Simulation summary

When Ge3SSe2 (space group I4/mmm) is calculated with GGA-PBEsol, the formation enthalpy is -0.2 eV per atom.
We ran r2SCAN+rVV10 on tetragonal TiZrGe$_{2}$O$_{8}$ (space group No. 119) and found that its formation enthalpy is -2.6 eV per atom.
We ran LDA on rhombohedral Ir$_{8}$GeSi$_{7}$ (space group No. 146) (remark: doubtful: it includes the strain energy of another functional's geometry) and found that its formation enthalpy is -0.6 eV per atom.
When orthorhombic HfCoCuAl (space group No. 25) is calculated with SCAN (remark: doubtful: it includes the strain energy of another functional's geometry), the formation enthalpy is -0.2 eV per atom.
When WNbCN (space group R3m) is calculated with LDA (remark: doubtful: it includes the strain energy of another functional's geometry), the formation enthalpy is -0.5 eV per atom.
We ran rev-vdW-DF2 on rhombohedral TiCr$_{4}$C$_{5}$ (space group No. 166) (remark: doubtful: it includes the strain energy of another functional's geometry) and found that its formation enthalpy is -0.1 eV per atom.
When rock-salt lanthanum monoselenide is calculated with rSCAN (remark: doubtful: it includes the strain energy of another functional's geometry), the formation enthalpy is -2.2 eV per atom. As measured, it has a formation enthalpy of -405 kJ/mol, or -2.099 eV/atom (cubic, 298 K).
We ran PET-OMat-S (machine-learned potential) on tetragonal Co$_{2}$Ni (space group No. 140) and found that its formation enthalpy is 0.2 eV per atom.
We ran LDA on rhombohedral Ga$_{2}$Se$_{2}$Te (space group No. 160) (remark: doubtful: it includes the strain energy of another functional's geometry) and found that its formation enthalpy is -0.4 eV per atom.
We ran r²SCAN on PbZn4S5 (space group R3m) (remark: doubtful: it includes the strain energy of another functional's geometry) and found that its formation enthalpy is -0.8 eV per atom.
When InGaS3 (space group R32) is calculated with GGA-PBE (remark: doubtful: it includes the strain energy of another functional's geometry), the formation enthalpy is -0.5 eV per atom.
When a two-dimensional crystal of iron diiodide is calculated with WC (remark: doubtful: it includes the strain energy of another functional's geometry), the formation enthalpy is -0.2 eV per atom.
When Ca2Au3Sb3O8 (space group R32) is calculated with SevenNet-l3i5 (machine-learned potential), the formation enthalpy is -1.0 eV per atom.
We ran PBE+D3(BJ) on orthorhombic AlB$_{7}$N$_{8}$ (space group No. 35) and found that its formation enthalpy is -1.1 eV per atom.
When triclinic Ta$_{2}$W$_{2}$Se$_{7}$Te (space group No. 1) is calculated with r2SCAN+D3(BJ), the formation enthalpy is -0.7 eV per atom.
When ScRh6C2Se2 (space group Pm) is calculated with GGA-PBE (remark: doubtful: it includes the strain energy of another functional's geometry), the formation enthalpy is -0.1 eV per atom.
We ran LDA on cubic Li$_{2}$AgBi (space group No. 225) and found that its formation enthalpy is -0.4 eV per atom.
We ran optB86b-vdW on YMn6Sn4Ge2 (space group P6/mmm, #191) (remark: doubtful: it includes the strain energy of another functional's geometry) and found that its formation enthalpy is -0.2 eV per atom.
When cubic Pt$_{2}$CuHg (space group No. 225) is calculated with r²SCAN (remark: doubtful: it includes the strain energy of another functional's geometry), the formation enthalpy is 0.0 eV per atom.
When monoclinic PbHg$_{3}$Se$_{2}$Te$_{2}$ (space group No. 8) is calculated with PW91 (remark: doubtful: it includes the strain energy of another functional's geometry), the formation enthalpy is -0.2 eV per atom.
We ran GGA-PBEsol on rhombohedral Hf$_{3}$Zr$_{2}$N$_{5}$ (space group No. 166) (remark: doubtful: it includes the strain energy of another functional's geometry) and found that its formation enthalpy is -2.2 eV per atom.
We ran GGA-PBE on Zr2HfO6 (space group Immm) (remark: doubtful: it includes the strain energy of another functional's geometry) and found that its formation enthalpy is -3.4 eV per atom.
We ran r²SCAN on rhombohedral V$_{4}$NbN$_{5}$ (space group No. 166) and found that its formation enthalpy is -1.1 eV per atom.
When HfZr2NbO8 (space group Cm) is calculated with WC, the formation enthalpy is -3.3 eV per atom.